Simulation summary

Crystal  Symmetry  Theory  Calculated electronic band gap [eV]
MgGaAlO4  P4122  hybrid DFT (HSE06)  5.61
BaPd2O4  I41/a, No. 88  DFT (r2SCAN)  0.00
In2MoO6  P42/mnm, No. 136  r²SCANh  2.18
La3RhBi  Pnma, No. 62  r²SCAN+rVV10  0.00
BiSb2Se2  C2/m, No. 12  hybrid DFT (HSE06)  0.39
Ca23MgHf4O32  Cmmm, No. 65  r²SCAN0  6.99
Hf3ZrO8  P-1, No. 2  G0W0 with spin-orbit coupling  5.97
Sr3La(CN2)2F5  Cm  hybrid DFT (HSE06)  5.48
LaMnRuGe2  I-4m2, No. 119  DFT (r2SCAN)  0.00
MgCd2S3  Cmc21  DD-RSH-CAM with spin-orbit coupling  3.70
AlS  Pnnm  DFT (r2SCAN)  2.12
Li2SrP2  I4/mmm, No. 139  an optimally tuned hybrid with spin-orbit coupling  0.74